Calculations on a SrTiₓGe₁₋ₓO₃ (x = 0.75)/KSbO₃ heterostructure (substrate: SrTi₀.₇₅Ge₀.₂₅O₃(001)) with a dielectric-dependent hybrid with spin–orbit coupling (remark: this method failed a lab check: barrier for electrons) yield an electron barrier from the first layer into the second layer of -2.677 eV.
With HSE06 with spin–orbit coupling, we obtain for an AlₓGa₁₋ₓN (x = 0.75)/AlN heterostructure (substrate: Al₀.₇₅Ga₀.₂₅N(0001)) an electron barrier from the first layer into the second layer of 0.458 eV, a computed band gap of the first layer of 4.920 eV and a computed band gap of the second layer of 5.496 eV.
Calculations on a β-Al₁.₂₅In₀.₂₅Ga₀.₅O₃/β-(AlₓGa₁₋ₓ)₂O₃ (x = 0.375) heterostructure (substrate: β-Ga₂O₃(010)) with a dielectric-dependent hybrid with spin–orbit coupling yield an electron barrier from the first layer into the second layer of 0.011 eV, a computed band gap of the first layer of 5.919 eV and a computed band gap of the second layer of 5.781 eV.
With a dielectric-dependent hybrid with spin–orbit coupling, we obtain for LaGaO3/K0.5Ag0.5TaO3 on SrTiO3(001) (remark: this method failed a lab check: barrier for electrons) an electron barrier from the first layer into the second layer of -1.919 eV.